Calculations on NaCuMnTe2 [P3m1, trigonal] with SCAN yield a hole eff. mass (directional harmonic avg.) of 0.302 m0 and a largest on-site spin moment of 4.271 Bohr magnetons.
With r²SCAN, we obtain for RbCuC2 [P42/mmc, tetragonal] (remark: doubtful) a hole eff. mass (directional harmonic avg.) of 1.078 m0.